| formula | symmetry | system | functional | remark | result |
|---|---|---|---|---|---|
| tetragonal ordered Mg0.5Zn0.5Se | No. 123 | - | PBEsol | - | density of states within about 0.4 eV of the Fermi level 0.122 states/eV per atom |
| tetragonal AgInTe2 | No. 113 | (100) surface plane, 7.3 Å film | PBEsol | doubtful: it includes the strain energy of another functional's geometry | surface energy 0.17 J/m2 |
| orthorhombic platinum silicide | - | (010) surface plane, 5.4 Å film | PBEsol | - | surface energy 1.71 J/m2 |
| tetragonal sodium iron arsenide (NaFeAs) | No. 129 | - | r2SCAN | - | density of states within about 0.2 eV of the Fermi level 0.459 states/eV per atom |
| MoW2S4Se2 | - | two-dimensional structure | PBE | doubtful | ionization energy 5.93 eV |
| stannic oxide (SnO2) | - | slab cut parallel to the (110) plane, about 7 Å thick, with Nb for the outermost Sn | LDA | - | work function 5.97 eV |
| monoclinic ordered In2Te2.5S0.5 | No. 8 | - | PBEsol | - | volume 33.9 Å³/atom |
| triclinic Cd3Br4Cl2 | No. 2 | - | LDA (VWN) | doubtful | hole mass (harmonic mean over directions) 1.163 m_e |
| rhombohedral ordered Ga1.5Al0.5O3 | No. 146 | - | r2SCAN | - | lattice constant a 4.929 Å; lattice constant c 13.32 Å |
| monoclinic NbInP2Br2 | No. 6 | - | PBE+D3(BJ) | - | lowest optical phonon at the zone centre (negative if imaginary) 55.70 cm⁻¹ |
| triclinic TeSe5 | No. 1 | - | PBE | - | theoretical widest gap near the Fermi level 0.782 eV; theoretical gap between filled and empty levels 0.782 eV |
| monoclinic magnesium metagermanate (MgGeO3) | No. 12 | (001) surface plane, 11.5 Å film | PET-OMAD-S (machine-learned potential) | - | surface energy 1.38 J/m2 |
| rhombohedral Ga3ScO6 | No. 146 | - | PBE | - | volume 10.6 Å³/atom |
| antifluorite Mg2Ge | Fm-3m | neutral Mg vacancy, 24-atom cell, Mg-rich | PBEsol | doubtful | defect formation energy 1.70 eV |
| TiMoN2 | P63/mmc | W substituting for Mo, 1 in 8 | PBE | - | substitution energy 0.22 eV |
| cubic SnTi3 | No. 221 | neutral Ti monovacancy, 32-atom cell | PBE | - | density of states within about 0.4 eV of the Fermi level 1.456 states/eV per atom |
| rhombohedral ordered Mg0.5Zn0.5GeO3 | No. 146 | - | PBEsol | - | elastic constant C33 273.7 GPa; elastic constant C44 56.65 GPa; Poisson's ratio (Hill average) 0.303; longitudinal speed of sound in a polycrystal 7.188 km/s; transverse speed of sound in a polycrystal 3.821 km/s; elastic Debye temperature 592.8 K |
| Ru2NbTi | - | slab cut parallel to the (110) plane, about 9 Å thick, with Ir for the outermost Ru | PBEsol | doubtful | density of states within about 0.2 eV of the Fermi level 0.608 states/eV per atom |
| R8 germanium | - | substitutional Sn atom (site 1 of 2), 3.12% Sn | PBEsol | - | density of states within about 0.4 eV of the Fermi level 0.163 states/eV per atom |
| orthorhombic AgCa2Ge | No. 38 | (010) surface plane, 3.9 Å film | PBEsol | - | surface energy 0.73 J/m2 |
| TiH2 | - | (101) film, about 8 Å thick, with O for the outermost H | PBE | doubtful | density of states within about 0.2 eV of the Fermi level 0.361 states/eV per atom |
| orthorhombic AlGaInP3 | No. 44 | Sn-on-P substitution (next to 2 Al and 2 In), 1 in 15 | PBE | - | substitution energy 2.36 eV |
| rhombohedral PdCo | No. 166 | (11-20) surface plane, 6.7 Å film | PBE | - | surface energy 1.71 J/m2 |
| trigonal WTaS2Se2 | No. 156 | neutral W antisite on the Ta site, 24-atom cell, from the pure elements | PET-OMAD-S (machine-learned potential) | doubtful: it includes the strain energy of another functional's geometry | defect formation energy 0.65 eV |